Calculated properties

When tetrakis(dimethylamido)hafnium adsorbed on a full inhibitor layer of isopropanol (bound by iPrOH → C3H7O* + ½ H2; 3.4 per nm²) on Cu(111) (clean surface) (cell footprint 1.48 nm², gas pressure set to 10 Pa) is calculated with transition-state theory on optB88-vdW//r2SCAN+rVV10 (remark: not checked against measurements; with estimated vibrations), the log10 of the equilibrium fractional coverage by the intact molecule at 250 °C, ignoring reactions is -8.1.
When MoO2Cl2 adsorbed on amorphous HfO2 with 6.7 F per nm² (1.19 nm² cell, gas at 10 Pa) is calculated with transition-state theory on rev-vdW-DF2//r2SCAN+rVV10 (remark: not checked against measurements; includes a rearrangement of the surface; one patch of a glass that a learned potential made; the slab has a lower form), the log10 of the equilibrium fractional coverage by the intact molecule at 250 °C, ignoring reactions is -3.9.
We ran transition-state theory on rev-vdW-DF2//r2SCAN+rVV10 on tetraisopropoxohafnium adsorbed on TiN(111), with a full layer of O in the places of the next N, and H on one O in three (1.62 nm² cell, gas at 10 Pa) (remark: not checked against measurements) and found that its log10 of the equilibrium fractional coverage by the intact molecule at 250 °C, ignoring reactions is 0.0.
When (cyclopentadienyl)tris(dimethylamido)hafnium adsorbed on a full inhibitor layer of octylphosphonic acid (bound by OctPO3H2 → PC8H18O3* + ½ H2; 5.7 per nm²) on Ru(0001) (clean surface) (cell footprint 1.57 nm², gas pressure set to 10 Pa) is calculated with transition-state theory on optB88-vdW//r2SCAN+rVV10 (remark: not checked against measurements; with estimated vibrations), the log10 of the equilibrium fractional coverage by the intact molecule at 250 °C, ignoring reactions is -9.5.
When trimethylaluminium adsorbed on a full inhibitor layer of aniline (bound by aniline → C6H6N* + ½ H2; 2.7 per nm²), less one molecule per cell, on W(110) (clean surface) (cell footprint 1.48 nm², gas pressure set to 10 Pa) is calculated with transition-state theory on r2SCAN+rVV10 (remark: not checked against measurements; with estimated vibrations), the log10 of the equilibrium fractional coverage by the intact molecule at 250 °C, ignoring reactions is 0.0.
When MoO2Cl2 adsorbed on a full inhibitor layer of (dimethylamino)dimethyl(3,3,3-trifluoropropyl)silane (bound by SiMe2(C2H4CF3)(NMe2) + H* → SiC5H10F3* + C2H7N; 2.1 per nm²), less one molecule per cell, on amorphous SiO2 with 4.1×10¹⁴ OH/cm² (cell footprint 1.45 nm², gas pressure set to 10 Pa) is calculated with transition-state theory on rev-vdW-DF2//r2SCAN+rVV10 (remark: not checked against measurements; one patch of a glass that a learned potential made; the slab has a lower form; with estimated vibrations), the log10 of the equilibrium fractional coverage by the intact molecule at 400 °C, ignoring reactions is -10.0.